{"compound": "Cl/SiO₂(101) (α-cristobalite, Cl coverage 4.9 nm⁻²)", "system": "recoil ejection of SiCl from the surface, 39.05 eV center-of-mass recoil of SiCl along the outward normal, with its Si atom 1.88 Å below the highest atom and 3 Si-O bonds to the substrate, cell area 1.63 nm², T = 0 K, one trajectory", "method": "r2SCAN molecular dynamics", "sum of the sphere-projected local magnetic moments on the SiCl at 40.3 fs [μB]": 0.01, "sum of the sphere-projected local magnetic moments on the SiCl at 47.53 fs [μB]": 0.10, "sum of the sphere-projected local magnetic moments on the SiCl at 53.98 fs [μB]": 0.07, "sum of the sphere-projected local magnetic moments on the SiCl at 61.74 fs [μB]": 0.00, "sum of the sphere-projected local magnetic moments on the SiCl at 68.58 fs [μB]": 0.02}